With r2SCAN+U, we obtain for PuLaCl6 (P-6, hexagonal) an energy above the hull (EAH) of 2 meV atom⁻¹ and a mass density of 4.70 g/cm3.
Calculations on BaMgAg2Au (Imm2) with r²SCAN yield a calculated E_gap of 0.00 eV.
Calculations on SnZr4 (Imma, orthorhombic) with r²SCAN yield an atomic volume of 22.3 Å³ per atom.
With HSE, we obtain for Sn2CrKCl8 (P-1, triclinic) a calculated E_gap of 2.97 eV.
With r²SCAN, we obtain for Mg14FeZn (Amm2) a maximum sphere-projected spin moment of 3.11 Bohr magnetons.
Calculations on Ni2Rh5Pt (I4/mmm) with r²SCAN yield an imaginary part of the interband dielectric function at 3 eV of 14 and an imaginary part of the interband dielectric function at 5 eV of 4.2.
With r²SCAN, we obtain for Hf2Sc3Si4 (P41212, tetragonal) a resistivity × MFP, worst axis of 95.0 ×10⁻¹⁶ Ω m².
With r²SCAN, we obtain for MoNb2Ti3B4 (Amm2, orthorhombic) a Drude plasma frequency of 3.85 eV, an rms electron group velocity at E_F of 3.49 ×10⁵ m/s, a ρ_0λ product of 12.2 ×10⁻¹⁶ Ω m², a min. plasma freq. of 3.36 eV, a maximum plasma energy ħω_p of 4.58 eV and a figure of merit ρλ along the optimal transport axis of 8.85 ×10⁻¹⁶ Ω m².